- TiW3 (No. 71): DFT-r2SCAN λ_ep 0.37, Σλ_ν/λ for the three lowest phonon branches (ν = 1–3) 33 %, critical temperature for superconductivity 0.17 K, anisotropic superconducting transition temperature 0.26 K, critical temperature T_c estimated with McMillan's equation 0.21 K, Allen-Dynes superconducting critical temperature 0.21 K